{"compound": "gaseous Ni(CO)3(PH3)", "system": "name: tricarbonyl(phosphine)nickel", "method": "B2GP-PLYP-D3(BJ)//ωB97X-D3(BJ)", "remark": "not checked against measurements; spin-contaminated", "adiabatic EA with the anion optimized to a complex of weakly interacting fragments [eV]": -0.42, "anion VDE (anion is a weakly bound complex of fragments) [eV]": 1.03}
{"compound": "amorphous 3:2:1 indium-gallium-zinc oxide", "system": "O atom (neighbours Ga at 1.89 Å (which has 5 O), Ga at 1.92 Å (5 O), In at 2.13 Å (5 O); 2.59 Å from the defect) at an O vacancy holding one H (charge +1; as H on metal; the missing O was bonded to 3 In and 1 Ga; nearest metals Ga at 2.1 Å, In at 2.2 Å, In at 2.3 Å, In at 2.6 Å and Zn at 3.6 Å)", "method": "HSE06 ΔSCF on r²SCAN geometries", "remark": "not checked against measurements; a learned potential made the glass; without the cell's charged background, about 0.2 eV higher per unit of positive charge", "O 1s chemical shift in binding energy, referenced to the average of all O sites in the defect-free film [eV]": -0.18}
{"compound": "(001)-oriented SrTiO3/BaTiO3 perovskite superlattice", "system": "1:3 cation layers per repeat, no external stress", "method": "r²SCAN+rVV10", "remark": "not checked against measurements", "relative energy ΔE referenced to 0.25 perovskite SrTiO3 and 0.75 perovskite BaTiO3 [meV per formula unit]": 11.0}
{"compound": "gas-phase reaction CF2CCHC(CF2)OH → CF2CCCCF2 + H2O", "method": "transition-state theory on CCSD(T)//PBE0-D3(BJ) with Lindemann falloff", "remark": "the same calculation in ωB97M-V missed its lab check on main-group rates", "log₁₀ of the unimolecular rate constant k_uni (s⁻¹) at 300 °C in 100 Pa of N2": -17.8}
{"compound": "ScF3(100) surface at its five-coordinated site", "system": "reaction ScCl3* → Sc vacancy + ScCl3(g) at a top Sc atom (originally bonded to 5 F), surface unit cell of 1.62 nm²", "method": "rev-vdW-DF2//r²SCAN+rVV10", "remark": "not checked against measurements; a state may be metastable; the vacancy's form may be peculiar to r2SCAN+rVV10", "ΔE_des of the etch product [eV]": 4.56}
{"compound": "clean amorphous InGaZnO4 surface", "system": "surface Ga atom (bonded to 3 O, and to C of the adsorbate; 1.0 Å below the adsorbate-free surface's top heavy atom) beside reacted AlEt3 (split into C4H10Al (on O) and C2H5 (on Ga)), θ = 0.86 nm⁻²", "method": "r²SCAN ΔSCF on r²SCAN+rVV10 geometries", "remark": "its lab check passed, but had no case like this; one small patch, and a learned potential made the glass; other products may be lower", "ΔBE(Ga 2p3/2) vs. the substrate peak [eV]": 0.08, "Ga 2p3/2 XPS shift due to initial-state effects, measured from the substrate's own peak [eV]": -0.05, "Ga 2p3/2 final-state shift vs. the substrate line [eV]": 0.13}
{"compound": "MoCl5 adsorbed on O-precovered Mo(110) with 6.2 O atoms per nm²", "system": "1.12 nm² surface supercell", "method": "RPBE//rev-vdW-DF2", "remark": "the same calculation in rev-vdW-DF2 missed its lab check on clean surfaces; the layer rearranges into a higher form than its reference, and a lower one may exist; it may split as it lands; an adsorbed state may be short-lived", "adsorption energy relative to that on the clean surface (positive = destabilized) [eV]": 1.07}
{"compound": "gaseous SbH2(NMe2)", "system": "name: (dimethylamido)dihydridoantimony", "method": "ωB97M-V without VV10//ωB97X-D3(BJ)", "remark": "not checked against measurements", "mean static electronic polarisability [Å3]": 11.7}
{"compound": "amorphous In-Ga oxide (In:Ga = 3:1)", "system": "In atom (bonded to 5 O; 2.56 Å from the defect) at an O vacancy holding one H (charge +1; as H on metal; the missing O was bonded to 4 In; nearest metals In at 2.0 Å, In at 2.4 Å, In at 2.5 Å, In at 2.6 Å and In at 3.2 Å)", "method": "LAK on r²SCAN geometries", "remark": "such values missed their lab check, which had only other elements; a learned potential made the glass", "¹¹⁵In NQCC (C_Q) [MHz]": -223}
{"compound": "gas-phase dissociation MoCl3(NCMe)2 → MoCl2(NCMe)2 + Cl", "system": "NCMe: acetonitrile", "method": "B2GP-PLYP-D3(BJ)//ωB97X-D3(BJ)", "remark": "not checked against measurements", "bond strength (BDE, 0 K) [eV]": 3.45}
{"compound": "bare W(110)", "system": "reaction Hf(NEtMe)4 → Hf(NEtMe)3* + NEtMe* (Hf(NEtMe)4 = tetrakis(ethylmethylamido)hafnium) at a full inhibitor layer of ethanol (bound by EtOH → C2H5O* + ½ H2; 6.7 per nm²), 1.48 nm² cell, gas at 10 Pa", "method": "transition-state theory on optB88-vdW//r²SCAN+rVV10", "remark": "not checked against measurements; from a constrained structure, not a true saddle; the final products' energy is unknown; the inhibitors move aside, over an unknown barrier; with estimated vibrations", "lg(r_net / s⁻¹) per site, competing pathways excluded, T = 150 °C": -64.2, "lg(r_net / s⁻¹) per site, competing pathways excluded, T = 250 °C": -53.3, "lg(r_net / s⁻¹) per site, competing pathways excluded, T = 350 °C": -45.8}
{"compound": "OH-terminated amorphous SiO2 (4.1 OH nm⁻²)", "system": "Zr atom (in C7H11NZr; bonded to N and 5 C, and to 2 O of the surface) of the adsorbed product of the step O-H* + O-Zr(C5H5)(NMe2)2* → (O)2Zr(C5H5)(NMe2)* + HNMe2 (earlier: ZrCp(NMe2)3 binds at O-H and loses NMe2 as HNMe2), θ = 0.69 nm⁻²", "method": "PBEsol ΔSCF on r²SCAN+rVV10 geometries", "remark": "its lab check passed, but had no case like this; one small patch, and a learned potential made the glass; the surface is metastable, as it has a lower form; its calibration, in a metal, may not carry over; the product may have lower forms; less sure for a transition metal in a compound", "Zr 3d5/2 binding energy (referenced to the vacuum level of the adsorbate-free surface, calibrated to one measured line) [eV]": 187.23}
{"compound": "surface reaction Ru(CH3C(CH2)CH3)Cl(CO)3(ads) → RuCl(CO)3(ads) + CH3C(CH2)CH3(ads) on Al-terminated RuAl(100)", "method": "harmonic transition-state theory on RPBE//rev-vdW-DF2", "remark": "only an estimate, as no saddle converged", "lg(k_fwd/s⁻¹) at 200 °C": 13.0, "lg(k_fwd/s⁻¹) at 300 °C": 13.1, "lg(k_fwd/s⁻¹) at 400 °C": 13.1, "lg(k_rev/s⁻¹) at 300 °C, site-normalised, unit coverages": 7.1}
{"compound": "P63mc phase of ZnO incorporating 2.6×10²¹ Ge atoms per cm³ in place of 6.25% of its Zn atoms", "system": "regularly spaced neutral dopants, constrained to the pristine r2SCAN cell, no SO coupling", "method": "LAK on r²SCAN geometries", "remark": "not checked against measurements; one dopant per cell can't show mixed charge states", "number of free charge carriers in the host bands per impurity atom": 0.00}
{"compound": "chain-breaking step C6* → 2 CCC* on the Al-terminated Al3Ta(110) slab", "system": "chain-C6: a chain of bare carbon atoms", "method": "optB88-vdW//rev-vdW-DF2", "remark": "not checked against measurements", "energy change of the surface reaction, each species adsorbed on its own [eV]": -2.44}
{"compound": "the gas-phase dissociation SiBrI3 → SiI3 + Br", "method": "r²SCAN-D4//ωB97X-D3(BJ)", "remark": "not checked against measurements", "bond strength (BDE, 0 K) [eV]": 3.46}